| compound | symmetry | functional | refractive index n along [100] at λ = 589 nm | b-axis refractive index at 589 nm | refractive index n<sub>c</sub> at 589 nm |
|---|---|---|---|---|---|
| O<sub>7</sub>Pr<sub>3</sub>Sb | Cmcm, no. 63 | r²SCAN shifted to the HSE06 gap | 2.02 | 2.00 | 2.02 |